Computed values

compound; case; method; remark; s-orbital spin population in the atom's PAW sphere [electrons]; l = 1 projected spin population in the atom's PAW augmentation sphere [electrons]; l = 2 spin population in the atom's PAW augmentation sphere [electrons]
amorphous InGaZnO4 with a low mass density of 5.53 g cm⁻³; "In atom (neighbours O at 2.14, 2.15, 2.18, 2.25 and 2.31 Å; nearest metal Ga at 3.13 Å; 2.06 Å from the defect) at an O vacancy with one H 2.1 Å away (charge 0; as H on metal; the missing O was bonded to 2 In and 1 Zn; the metals nearest to the vacant site are In at 2.1 Å, In at 2.1 Å, Zn at 2.4 Å, Zn at 3.6 Å and Zn at 3.6 Å)"; HSE06 on r2SCAN geometries; "a learned potential made the glass; the structure isn't a minimum in HSE06; it may ionize in a larger cell; this form is never the stable one in HSE06"; 0.051; 0.030; 0.006